Calculated properties

crystal & symmetry & system & method & remark & result \\
\hline
Sr2GeSe4 & Ama2, #40 & Se_Ge, at the defect's most favorable μ limit & r²SCAN+rVV10 with HSE06 band edges & - & ΔH_f (E_F = E_VBM + E_g/2) 1.87 eV \\
orthorhombic magnesium germanium nitride & Pna2_1, #33 & (010) slab, N termination above MgGe, from the bulk band edges & hybrid DFT (HSE06) & - & ionization potential (IP) 6.4 eV \\
4H-germanium & - & Vac_Ge^0, 4e site (0, 0, 0.09), under Ge-rich conditions & DFT (r2SCAN) & - & defect formation energy (no ionic relaxation) 2.85 eV; change in total magnetic moment 0.0 Bohr magnetons \\
BaSrMn2O6 & P6_3/mmc, #194 & (10-11) slab, BaO2 (out of BaO3) termination above Sr and, on the other side, O (out of BaO3) termination above Sr & r²SCAN+U & - & average surface energy of the two slab faces 1.16 J/m^2; E_SS − E_V (filled surface states) 0.22 eV; surface LUMO depth below the bulk conduction band minimum 0.52 eV; directionally averaged mean tensile surface stress f 0.3 N/m \\
diamond cubic elemental silicon & - & nearest-neighbor Pt_Si–Vac_Si pair & hybrid DFT (HSE06) & - & binding energy of the complex (energy released on pairing) for Pt_Si^- + Vac_Si^- → (Pt_Si-Vac_Si)^2- 4.13 eV \\
α-aluminum(III) oxide & - & nearest-neighbor N_O–Cu_i pair & PBE0 & N_O–Cu_i(+5) may not be converged & transition level (5+/3+) above E_v 0.53 eV \\
ordered Si0.5Ge0.5 & - & Hf diffusing interstitially, ordered zinc-blende, q = 0, unpaired electrons: 2 & RPA+ on r²SCAN's orbitals & If the spin changes on the way, to 0 unpaired electrons, the barrier in HSE06 could be as low as 1.75 eV; r2SCAN's gap at that k-point is only 0.33 eV in one structure, and the RPA is unsure at small gaps & migration energy E_m for 3D transport 1.98 eV \\
V2W5 & C2/m, #12 & (401) slab, V2W5 termination above V2W5 & DFT (r2SCAN) & - & vacuum work function 4.8 eV \\
Sc0.75Mn0.25Se & Fm-3m, #225 & statistically disordered mixed crystal & DFT (r2SCAN) & - & mean magnitude of m_s(Mn) inside atomic spheres 4.27 Bohr magnetons \\
Na6MgS4 & P6_3mc, #186 & Vac_Mg & hybrid DFT (HSE06) & further charges may be stable & transition level (4+/2+) above E_v 0.00 eV; transition level (4+/2+) below E_c 3.56 eV; transition level (2+/0) above E_v 1.02 eV; transition level (2+/0) below E_c 2.54 eV; transition level (0/2-) above E_v 1.54 eV; transition level (0/2-) below E_c 2.02 eV \\
Sr4Ru3O10 & Cmce, #64 & (100) slab, O termination above Sr & DFT (r2SCAN) & - & change in distance of the outermost O atoms from the slab midplane on relaxation -0.01 Å \\
WSb2O6 & P-1, #2 & (100) slab, O termination above Sb, from the bulk band edges & DFT (r2SCAN) & - & E_vac − E_CBM 4.8 eV \\